Simulation summary

Compound	Space group	Functional	Calculated optical bandgap mismatch relative to a target of 4.4 eV [eV]
Cs₂HBr	P4/mmm	derived from G0W0 with the Bethe-Salpeter equation (from r²SCAN)	0.22
Mg₂NaPCl₂	P3̄m1	derived from G0W0 with the Bethe-Salpeter equation (from r²SCAN)	0.58
RbH2SBr	Pmma	derived from G0W0 with the Bethe-Salpeter equation (from r²SCAN)	1.48
Zr₂MgN₂Cl₄	P3̄m1	derived from G0W0 with the Bethe-Salpeter equation (from r²SCAN)	1.63
CsScS₄H₄	I4̄	derived from G0W0 with the Bethe-Salpeter equation (from r²SCAN)	0.07